InP (F-43m) with Bi on 6.25% of the P sites (1.2×10²¹ cm⁻³), periodic array of neutral dopants, at the undoped r2SCAN+rVV10 lattice, no spin-orbit coupling | LAK on r2SCAN geometries (remark: the same calculation in HSE06 missed its lab check) | theoretical bandgap shift upon doping, measured between the host-like band edges -0.225 eV
diamond-structure Ge (Fd-3m) in which Te replaces 1.56% of the atoms (N_Te = 6.8×10²⁰ cm⁻³), neutral dopants in a periodic supercell, undoped r2SCAN lattice parameters, without SOC, CBM taken at L | r²SCAN (remark: the same calculation in HSE06 missed its lab check; the band edge that is followed isn't the host's outermost in this method) | theoretical bandgap shift upon doping, measured between the host-like band edges -0.009 eV
SnO2 (P42/mnm) at a substitutional Mo doping level of 8.6×10²⁰/cm³ (3.12% of Sn positions), without spin-orbit coupling, periodic arrangement of neutral dopant atoms, undoped bulk r2SCAN cell dimensions | LAK on r2SCAN geometries (remark: the same calculation in HSE06 missed its lab check; other states lie between the host-like edges) | theoretical bandgap shift upon doping, measured between the host-like band edges 0.103 eV
Mo-doped SnO2 (P42/mnm, 4.17% of Sn sites substituted, 1.1×10²¹ cm⁻³), without spin-orbit coupling, periodic arrangement of neutral dopant atoms, undoped bulk r2SCAN cell dimensions | LAK on r2SCAN geometries (remark: the same calculation in HSE06 missed its lab check; other states lie between the host-like edges) | theoretical bandgap shift upon doping, measured between the host-like band edges 0.138 eV